First-principles data

Calculations on BaTaNbS6 in P3, trigonal with r²SCAN and r²SCAN+rVV10 (remark: signs depend on the cell's orientation) yield a r33^el of 1.90 pm/V, a r11^el of 1.42 pm/V, a r51^el of 1.17 pm/V, a r13^el of 0.73 pm/V, a r22^el of 0.46 pm/V and a r41^el of 0.00 pm/V.

Calculations on BiZn2ScO6 in R3, rhombohedral with r2SCAN (remark: signs depend on the cell's orientation) yield a r13^el of 1.33 pm/V, a r51^el of 1.38 pm/V, a r22^el of 0.54 pm/V, a r41^el of 0.00 pm/V, a r11^el of -0.32 pm/V and a r33^el of -0.35 pm/V.

With r²SCAN and r²SCAN+rVV10, we obtain for Zn2TeSe in P-4m2, tetragonal (remark: signs depend on the cell's orientation) a r51^el of -2.69 pm/V and a r13^el of -2.68 pm/V.

Calculations on AgCuAl2Te4 in I-42m with r²SCAN and r²SCAN+rVV10 (remark: signs depend on the cell's orientation) yield a r63^el of 2.45 pm/V and a r41^el of 2.33 pm/V.

Calculations on Y2P4O13 in C222_1, orthorhombic with r2SCAN (remark: signs depend on the cell's orientation) yield a r63^el of 0.02 pm/V, a r41^el of 0.02 pm/V and a r52^el of 0.02 pm/V.

With r²SCAN and r²SCAN+rVV10, we obtain for Ba2S3 in I41md (remark: signs depend on the cell's orientation) a r33^el of -4.02 pm/V, a r51^el of -0.37 pm/V and a r13^el of -0.35 pm/V.

Calculations on ZnBeSi2N4 in I-4, tetragonal with r2SCAN (remark: signs depend on the cell's orientation) yield a r13^el of -0.01 pm/V, a r41^el of -0.47 pm/V, a r63^el of -0.47 pm/V and a r51^el of -0.01 pm/V.

Calculations on In2S3 in Imm2, orthorhombic with r²SCAN and r²SCAN+rVV10 (remark: signs depend on the cell's orientation) yield a r51^el of 3.34 pm/V, a r13^el of 3.24 pm/V, a r23^el of -2.52 pm/V, a r42^el of -2.63 pm/V and a r33^el of 1.44 pm/V.